* Hg3CdS4 (space group I-42m), electrons: HSE06 + spin-orbit coupling Seebeck coefficient (1e+18 cm⁻³ doping, 300 K) -190 uV/K, Seebeck coefficient (1e+19 cm⁻³ doping, 300 K) -62 uV/K
* monoclinic dilead trioxide (space group P2₁/c), electrons in the conduction band: HSE06 + spin-orbit coupling Seebeck coefficient (1e+18 cm⁻³ doping, 300 K) -597 uV/K, Seebeck coefficient (1e+19 cm⁻³ doping, 300 K) -399 uV/K, Seebeck coefficient (1e+20 cm⁻³ doping, 300 K) -207 uV/K, Seebeck coefficient (1e+21 cm⁻³ doping, 300 K) -51 uV/K
* LaY2TaO7 (space group Cmcm), holes: r2SCAN + spin-orbit coupling Seebeck coefficient (1e+18 cm⁻³ doping, 300 K) 584 uV/K, Seebeck coefficient (1e+19 cm⁻³ doping, 300 K) 387 uV/K, Seebeck coefficient (1e+20 cm⁻³ doping, 300 K) 197 uV/K, Seebeck coefficient (1e+21 cm⁻³ doping, 300 K) 68 uV/K
* orthorhombic KNaS (space group Pnma), p-type transport: HSE06 + spin-orbit coupling Seebeck coefficient (1e+18 cm⁻³ doping, 300 K) 652 uV/K, Seebeck coefficient (1e+19 cm⁻³ doping, 300 K) 454 uV/K, Seebeck coefficient (1e+20 cm⁻³ doping, 300 K) 266 uV/K, Seebeck coefficient (1e+21 cm⁻³ doping, 300 K) 115 uV/K
* CaBiO3 (space group R3), electrons: r2SCAN + spin-orbit coupling Seebeck coefficient (1e+18 cm⁻³ doping, 300 K) -740 uV/K, Seebeck coefficient (1e+19 cm⁻³ doping, 300 K) -542 uV/K, Seebeck coefficient (1e+20 cm⁻³ doping, 300 K) -346 uV/K, Seebeck coefficient (1e+21 cm⁻³ doping, 300 K) -163 uV/K
* trigonal thallium pyrovanadate (space group P3̄m1), electrons in the conduction band: r2SCAN + spin-orbit coupling Seebeck coefficient (1e+18 cm⁻³ doping, 300 K) -558 uV/K, Seebeck coefficient (1e+19 cm⁻³ doping, 300 K) -360 uV/K, Seebeck coefficient (1e+20 cm⁻³ doping, 300 K) -167 uV/K, Seebeck coefficient (1e+21 cm⁻³ doping, 300 K) -37 uV/K
* trigonal BaCa₂MgSi₂O₈ (space group P3̄m1), electrons in the conduction band: HSE06 + spin-orbit coupling Seebeck coefficient (1e+18 cm⁻³ doping, 300 K) -384 uV/K, Seebeck coefficient (1e+19 cm⁻³ doping, 300 K) -196 uV/K, Seebeck coefficient (1e+20 cm⁻³ doping, 300 K) -60 uV/K
* rhombohedral trithorium tetranitride (space group R3̄m), p-type transport: r2SCAN + spin-orbit coupling Seebeck coefficient (1e+18 cm⁻³ doping, 300 K) 630 uV/K, Seebeck coefficient (1e+19 cm⁻³ doping, 300 K) 431 uV/K, Seebeck coefficient (1e+20 cm⁻³ doping, 300 K) 233 uV/K, Seebeck coefficient (1e+21 cm⁻³ doping, 300 K) 57 uV/K